formula	symmetry	case	method	specific surface energy [J/m2]
Ta2Ni3Si(11-23)	P6_3/mmc	-	r2SCAN	2.83
SrMg5Al2(130)	Immm	-	r2SCAN	0.80
wurtzite-kesterite Cu2ZnSiS4(011)	-	-	r²SCAN+rVV10	0.56
Hf3O(21-31)	R-3c	-	r2SCAN	2.18
rutile PdO2(110)	-	-	r2SCAN	0.96
B2 RuGa(110)	Pm-3m	-	r2SCAN	1.89
zircon-type GdVO4(100)	-	-	r²SCAN+U	0.62
CsK2Ag3As2(0001)	R-3m	-	r²SCAN+rVV10	0.37
Ba2P7Cl	P21/m	(010) surface	r2SCAN	0.31
Cu2HfGa(10-12)	P6_3/mmc	-	r2SCAN	2.00
zinc-blende CaTe(110)	-	-	r²SCAN+rVV10	0.46
Zn2SiO4-II(110)	-	-	r2SCAN	1.11
Cs2SiS3(001)	C2/m	-	r²SCAN+rVV10	0.26
Zr4AlC2	Cmcm	(001) surface	r2SCAN	1.87
Fe3Co4Ga(01-18)	R-3m	-	r2SCAN	2.49
Hf2TiO6(110)	P4_2/mnm	-	r2SCAN	0.94
Sr2P2S6	P21/c	(100) surface	r2SCAN	0.26
Zr5NbC6(131)	C2/m	-	r2SCAN	1.62
Hg2CdS3(130)	Imm2	-	r2SCAN	0.32
Ni2In3	P-3m1	(0001) surface, no spin	r2SCAN	1.21
UIr3B2(11-21)	P6/mmm	-	r2SCAN	1.99
Heusler Pd2MnGe	Fm-3m	(111) surface	r2SCAN	1.30
Cu2Al3	P-3m1	(11-20) surface	r2SCAN	1.08
Cr3Si-type Ti3Hg(310)	-	-	r2SCAN	1.99
GdGa(010)	Cmcm	-	r2SCAN	0.83
Hf3Se2(10-12)	P6_3/mmc	-	r²SCAN+rVV10	1.85
Fe8Co2Si	C2/m	(112) surface	r2SCAN	2.40
Sc8OsPt2(201)	C2/m	-	r2SCAN	1.31
AgCuZrTe3	C2/m	(100) surface	r²SCAN+rVV10	0.37
LaIr2O6(0001)	P-31m	-	r2SCAN	1.02
Zr4AlGe(312)	I422	-	r2SCAN	1.93
Ni2RhS4	Imma	(110) surface	r²SCAN+rVV10	0.96